DFT results

Ag atom dissolved interstitially in amorphous Si4O5N2, charge +2, mean over cells' lowest sites; DFT-r2SCAN (remark: this method missed its lab check; a learned potential made the glass; charge or spin leaves the guest in some cells); nearest-neighbour distance from Ag 2.21 Å